We ran r2SCAN meta-GGA on an O atom (neighbours Ga at 1.86 Å (which has 4 O), Zn at 2.02 Å (4 O), In at 2.19 Å (5 O), In at 2.26 Å (6 O); 2.57 Å from the defect) at an O vacancy (charge 0; the missing O was bonded to 2 In, 1 Ga and 1 Zn; nearest metals In at 2.1 Å, Zn at 2.2 Å, In at 2.3 Å, Ga at 2.4 Å and Zn at 3.3 Å) in amorphous InGaZnO4 (remark: such values missed their lab check; a learned potential made the glass) and found that its C_Q (e²qQ/h) of ¹⁷O is 3.20 MHz and its electric field gradient asymmetry parameter is 0.47.